Crystal, Space group, Case, Functional, Remark, Result
LiPoO₂Br, "P2₁/m, monoclinic", "(001)-oriented surface, 14.3 Å film", DFT (r2SCAN), -, surface energy 0.8 J/m2
Pt8TeSe7, R3m, -, SG4, doubtful: it includes the strain energy of another functional's geometry, energy of mixing from PtTe and PtSe in the R-3m structure -0.613 meV/atom
LaRhAgGa₂, "Cmme, orthorhombic", "substitutional gold impurity at the silver site, 1 in 6", DFT (r2SCAN), -, substitution energy -1.0 eV
NaCuC2, P4/mmm, "(110) surface, 10.5 Å film", DFT (r2SCAN), -, surface energy 0.2 J/m2